1. Cd2MgTb3 (Cmmm): phonons alone in r2SCAN, at 300 K r2SCAN electron mean free path at room temperature 3.1 nm
2. HoPtAl (Pnma): phonons alone in r2SCAN, at 300 K r2SCAN electron mean free path at room temperature 7.5 nm
3. La7Se8 (Fm-3m): phonons alone in r2SCAN, at 300 K r2SCAN electron mean free path at room temperature 6.3 nm
4. Li3PdH2 (P-3m1): phonons alone in r2SCAN, at 300 K r2SCAN electron mean free path at room temperature 38.3 nm
5. Cu2MgPd6 (P4_2/mnm): phonons alone in r2SCAN, at 300 K r2SCAN electron mean free path at room temperature 16.1 nm
6. BHf4N2 (Cmcm): phonons alone in r2SCAN, at 300 K r2SCAN electron mean free path at room temperature 5.4 nm
7. N2ThY (P4/mmm): phonons alone in r2SCAN, at 300 K r2SCAN electron mean free path at room temperature 10.8 nm
8. GeTmZn (P6_3/mmc): phonons alone in r2SCAN, at 300 K r2SCAN electron mean free path at room temperature 15.4 nm
9. Nb2Te2Se (C2/m): phonons alone in r2SCAN, at 300 K r2SCAN electron mean free path at room temperature 3.8 nm
10. BaGa2Rh2 (I4/mmm): phonons alone in r2SCAN, at 300 K r2SCAN electron mean free path at room temperature 10.0 nm
11. MgSc2Zn3 (P-3m1): phonons alone in r2SCAN, at 300 K r2SCAN electron mean free path at room temperature 5.7 nm
12. Ca2Er3Te6 (C2/m): phonons alone in r2SCAN, at 300 K r2SCAN electron mean free path at room temperature 11.6 nm
13. NSbZr3 (Cmcm): phonons alone in r2SCAN, at 300 K r2SCAN electron mean free path at room temperature 4.6 nm
14. Dy4S3 (R-3m): phonons alone in r2SCAN, at 300 K r2SCAN electron mean free path at room temperature 6.7 nm
15. Y2IrZn (P21/m): phonons alone in r2SCAN, at 300 K r2SCAN electron mean free path at room temperature 3.7 nm
16. TaNbN (P4/nmm): phonons alone in r2SCAN, at 300 K r2SCAN electron mean free path at room temperature 4.6 nm